First-principles data

HSE06 with spin-orbit coupling gives BiScO3 (R3c) a HSE06 single-axis weight of the spin polarisation at the bottom of the conduction band of 93 %, a conduction-band-edge spin splitting calculated with HSE06 of 243 meV, a HSE06 band gap including spin-orbit coupling of 3.82 eV, a valence-band-edge spin splitting calculated with HSE06 of 11 meV, a linear spin-splitting coefficient at the conduction band minimum (HSE06) of 1.03 eV Å and an overall single-axis fraction of the CBM spin texture (HSE06) of 91 %.

HSE06 with spin-orbit coupling gives bismuth orthoborate (Cc, monoclinic) a HSE06 single-axis weight of the spin polarisation at the bottom of the conduction band of 88 %, a conduction-band-edge spin splitting calculated with HSE06 of 174 meV, a HSE06 band gap including spin-orbit coupling of 3.88 eV, a valence-band-edge spin splitting calculated with HSE06 of 117 meV, a linear spin-splitting coefficient at the conduction band minimum (HSE06) of 0.84 eV Å and an overall single-axis fraction of the CBM spin texture (HSE06) of 88 %.

HSE06 with spin-orbit coupling gives KBa2SnBiH2(CN2) (P3m1) a HSE06 single-axis weight of the spin polarisation at the bottom of the conduction band of 50 %, a conduction-band-edge spin splitting calculated with HSE06 of 86 meV, a HSE06 band gap including spin-orbit coupling of 0.87 eV, a valence-band-edge spin splitting calculated with HSE06 of 0.000 meV, a linear-in-k spin-splitting parameter of the valence band edge from HSE06 of 0.01 eV Å and a linear spin-splitting coefficient at the conduction band minimum (HSE06) of 2.11 eV Å.

HSE06 with spin-orbit coupling predicts that PbGeTe2 (R3m) has a HSE06 single-axis weight of the spin polarisation at the bottom of the conduction band of 62 %, a conduction-band-edge spin splitting calculated with HSE06 of 102 meV, a HSE06 band gap including spin-orbit coupling of 0.51 eV, a valence-band-edge spin splitting calculated with HSE06 of 137 meV, a linear spin-splitting coefficient at the conduction band minimum (HSE06) of 2.46 eV Å and an overall single-axis fraction of the CBM spin texture (HSE06) of 61 %.